YPS (Y2Si2O7) (Fd-3m), +1% strain applied along the [110] axis by mTASK (remark: doubtful) -> harmonic mean of the directional hole effective masses 1.585 m_0
Sr3V2O8 (R-3m), +2% biaxial strain in the (10-10) plane by r2SCAN -> harmonic mean of the directional hole effective masses 2.023 m_0, strain energy 5.502 meV per atom, mean in-plane stress σ_∥ (positive = tensile) 3.151 GPa